First-principles data

Crystal, Space group, Case, Theory, Result
monoclinic Ag2ZnGeSe2Te2, "C2, #5", -, PET-OMat-S (machine-learned potential), ΔHf -0.24 eV/atom
tetragonal TaRh2Al5, "I4/mmm, #139", pressure: 6 GPa, PET-OMAD-S (machine-learned potential), c44 110.2 GPa; Poisson's ratio from the Hill-averaged bulk and shear moduli 0.280; longitudinal wave speed cL in a polycrystal 6.133 km/s; S-wave velocity of the polycrystalline material 3.389 km/s; Debye characteristic temperature from elastic data 466.3 K
orthorhombic Au3Ag2Zn, "Cmmm, #65", -1.5% axial strain along [100] at fixed cross-section, DFT-r2SCAN, calculated VBM–CBM gap 0.00 eV
monoclinic PbLaAgSe3, "P2_1/m, #11", -, WC, electron band mass 0.53 m_0